DFT results

diamond cubic Si (Fd-3m), As on Si's site next to S on Si's site, charge +1, C3v symmetry by RPBE at r2SCAN's lattice → average S–Si bond length (3 bonds of the defect S, 64-site supercell, single k-point) 2.290 angstrom
reaction Ir(CH2CHCHCH2)(Cp)* → Ir(cyclo[CCHCHCHCH])(CH2CHCHCH2)* + H* on Ir(211) precovered with 7.7 NH per nm², 1.82 nm² cell by harmonic transition-state theory on r2SCAN+rVV10//rev-vdW-DF2 (remark: the same calculation in rev-vdW-DF2 missed its lab check on clean surfaces' barriers; may be too fast, as any rise to the separated fragments isn't counted) → log10(k_f/s⁻¹) at 200 °C 2.1, log10(k_f/s⁻¹) at 300 °C 3.9, log10(k_f/s⁻¹) at 400 °C 5.3